First-principles data

r²SCAN+U, at the excited state's structure predicts that SrHI (strontium hydride iodide) in P4/nmm, no. 129 has a depth of the Eu²⁺ 5d level below the conduction band minimum of 0.91 eV.